First-principles data

Calculations on AgFeV2O7 (space group P-1) with r2SCAN+U yield a modulus of rigidity of 37 GPa and an elastic modulus of 97 GPa.

With GGA-PBEsol, we obtain for orthorhombic V2WCr (space group Immm, No. 71) a modulus of rigidity of 70 GPa and an elastic modulus of 192 GPa.

Calculations on rhombohedral InSnSe (space group R-3m, No. 166) with r2SCAN+rVV10 yield a modulus of rigidity of 14 GPa and an elastic modulus of 38 GPa.

With r²SCAN, we obtain for YMn2O6 (space group P-31m) a modulus of rigidity of 60 GPa and an elastic modulus of 160 GPa.